DFT results

According to r²SCAN+rVV10, the (110) surface of CoNiPt2 in #25 (6.5 Å film) has a work function of 5.2 eV.
According to TM, Al7Ba2Ge in #115 has a density of states within about 0.4 eV of the Fermi level of 0.299 states/eV per atom.
At the PBEsol+DMFT level, V3SeS3 in Cm shows a largest lasting moment of a d shell in the paramagnet of 2.244 μB and a largest instantaneous moment of a d shell of 2.608 μB.
At the PBEsol level, the (010) surface of AuGaS2 in Cc (8.4 Å film) shows an ionization energy of 5.6 eV.
At the r2SCAN level, the (010) surface of Ca6S5 in #12 (11.9 Å film) shows an electron affinity of 2.2 eV.
According to PBEsol, a neutral F vacancy defect (Vac_F) in lutetium trifluoride in #221 (32-atom cell) has a net spin moment of the cell of 1 μB.
According to r²SCAN+SOC, Sn substituting for In (Sn_In) in InNTi2 in #166 (1 in 7) has a substitution energy of 0.2 eV.
At the PBEsol level, the (100) surface of Sc2Si3 in #43 (9.0 Å film) shows a work function of 3.6 eV.
According to MACE-MPA-0 (machine-learned potential), AuC2GaTi4 in #187 (remark: without LO-TO splitting) has a highest zone-center phonon of 514 cm⁻¹.
At the r²SCAN+rVV10 level, Sn substituting for N in Ag3NO3Se in R3c (1 in 4) shows a substitution energy of -0.2 eV.
At the HSE06 level, a neutral Sr vacancy defect (Vac_Sr) (6-fold site) in O6SnSr4 in #167 (44-atom cell) shows a calculated widest gap near the Fermi level of 4.233 eV, a calculated gap between filled and empty levels of 0.038 eV, a net spin moment of the cell of 2 μB and a largest spin moment on one atom of 0.201 μB.
At the r2SCAN level, the (10-10) surface of YAgAl4Ge2 in R-3m (3.6 Å film) shows a mean distance to the nearest neighbour of 2.568 Å, a distance between the film's outermost nuclei of 4.610 Å and a shortest distance between two atoms of 2.437 Å.
At the HSE06 level, AgCu2Sr3Zn3 in #190 (remark: doubtful: it includes the strain energy of another functional's geometry) shows an energy of mixing from SrAgZn and SrCuZn in the P-62m structure of 0.761 meV/atom.
According to vdW-DF3-opt2, Ba4PPt in #15 has a density of states within about 0.4 eV of the Fermi level of 0.859 states/eV per atom.
According to HSE06, O substituting for N (O_N) (next to 2 Nb and 4 Zr) in N5Nb2TiZr2 in #107 (1 in 25) has a density of states within about 0.4 eV of the Fermi level of 0.259 states/eV per atom.
According to LDA, Se substituting for Bi (Se_Bi) (site 2 of 2) in barium bismuthate in #2 (1 in 6) has a density of states within about 0.4 eV of the Fermi level of 0.107 states/eV per atom.
At the HSE06 level, a neutral O vacancy defect (Vac_O) (site 1 of 9) in La5LuO9 in #156 (45-atom cell) shows a calculated widest gap near the Fermi level of 3.659 eV and a calculated gap between filled and empty levels of 1.444 eV.
According to HSE06, Pt substituting for Pd (Pt_Pd) in PdTa in #129 (1 in 16) has a density of states within about 0.4 eV of the Fermi level of 0.385 states/eV per atom.
According to r2SCAN, the (100) surface of Ti2BN in Cmcm (7.8 Å film) has a surface energy of 3.1 J/m².
According to SCAN, AsBi3Ca8O2 in #38 (remark: doubtful: it includes the strain energy of another functional's geometry) has a formation energy of -1.7 eV per atom.
At the LDA level, the (11-20) surface of Ga2Al2P3As in P3m1 (3.9 Å film) (remark: doubtful: it includes the strain energy of another functional's geometry) shows a surface energy of 0.8 J/m².
According to HSE06, AsHSr in #11 has a formation energy of -0.8 eV per atom.
At the HSE06 level, the (110) surface of H6K2Mn in #225 (5.7 Å film) shows a calculated band gap of 4.6 eV.
According to r2SCAN, the (10-10) surface of Al3MnSc3Si2 in #189 (5.7 Å film) (remark: not the ground state) has a mean distance to the nearest neighbour of 2.615 Å, a distance between the film's outermost nuclei of 4.525 Å and a shortest distance between two atoms of 2.546 Å.
According to PBEsol+DMFT, S substituting for B (S_B) in CuAl2-type dichromium boride (1 in 8) has a largest lasting moment of a d shell in the paramagnet of 0.251 μB and a largest instantaneous moment of a d shell of 1.958 μB.
According to rev-vdW-DF2, Cd3Hg5O8 in #1 (remark: doubtful) has a hole mass (harmonic mean over directions) of 1.401 m_e.
According to PBEsol, the (11-20) surface of Cd2Gd in #191 (7.4 Å film) has a magnetic moment of 2.5 μB per atom.
According to HSE06, a slab model of the (100) surface of AsCuSe2 (about 8 Å thick (on the ordered crystal's own axes), with Sb for the outermost As) has a calculated band gap of 0.9 eV.
At the r²SCAN+SOC level, LuAg4 in I4/m shows a calculated band gap of 0.0 eV.
At the optPBE-vdW level, the (110) surface of AgNiPt2 in #123 (7.7 Å film) shows a density of states within about 0.2 eV of the Fermi level of 1.264 states/eV per atom, a spin polarisation near the Fermi level of -50.67 % and a largest spin moment on one atom of 0.773 μB.
At the r2SCAN level, the (010) surface of BrTe2ThTl in #11 (4.4 Å film) shows a mean distance to the nearest neighbour of 3.033 Å, a distance between the film's outermost nuclei of 3.440 Å and a shortest distance between two atoms of 2.805 Å.
According to HISS, a neutral C vacancy (site 1 of 2) in HfTi7C2N2 in Pmm2 (36-atom cell) has a density of states within about 0.4 eV of the Fermi level of 0.387 states/eV per atom.